Calculated properties

Crystal, Symmetry, Theory, Hydrogenic acceptor ionization energy EA [meV], Acceptor Bohr radius [Å], Shallow-donor binding energy in the hydrogenic effective-mass approximation [meV], Effective Bohr radius of a hydrogenic donor [Å], Static permittivity εs in the screened Coulomb potential of a point charge
ordered Cs0.5Rb0.5H, "Fm-3m, #225", r2SCAN+rVV10, 83.45, 7.7, 62.74, 10.2, 11.2